Simulation summary

Within r2SCAN+rVV10//rev-vdW-DF2, Ir(cyclo[CCH2CH2CHCHCH2CH2CH])(EtCp) adsorbed on Ir(211) (remark: the same calculation in rev-vdW-DF2 missed its lab check) is found to have an E_form (ref. Ir(s), CH4(g), H2(g)) of 11.32 eV.